Calculated properties

tetragonal TiCoSi (P4/nmm), P = 10 GPa by hybrid DFT (HSE06) -> wavenumber of the lowest-lying optical phonon at the Brillouin zone centre (negative if imaginary) 188.5 1/cm
monoclinic In$_3$BP$_3$As (Cm) by DFT (PBEsol) -> wavenumber of the lowest-lying optical phonon at the Brillouin zone centre (negative if imaginary) 34.18 1/cm